DFT results

NaAgS5 (space group P2/c); r²SCAN+rVV10; distance to the convex hull 60 meV/atom; cohesive energy per atom 3.10 eV/atom; crystal density 2.98 g/cm³
Ni₂HfSe₃ (space group P2₁/m); r²SCAN+rVV10; mean atomic volume 20 A^3/atom
Ba₄PtTi₂O₁₀ (space group Cmce); DFT (r2SCAN); elastic tensor component C44 56.6 GPa; elastic tensor component C55 44.9 GPa; elastic tensor component C66 42.8 GPa
Ca₃Pt (space group Cmcm); r²SCAN+rVV10; lightness (L*) 83; a* coordinate in CIELAB color space -1; b* value 12; chroma in the CIE L*a*b* colour space 12